{"formula": "GeSb", "sg": "Pmna", "case": "on the lattice of SnSb", "xc": "r2SCAN", "mean distance to the nearest neighbour [Å]": 2.778, "mean distance from the Ge site to its 6 nearest neighbours [Å]": 2.897}
{"formula": "Sr4Hf4O11", "sg": "Amm2", "case": "on the lattice of Sr4Ti4O11", "xc": "r2SCAN", "mean distance to the nearest neighbour [Å]": 2.090, "mean distance from the Hf site to its first shell of neighbours [Å]": 1.999}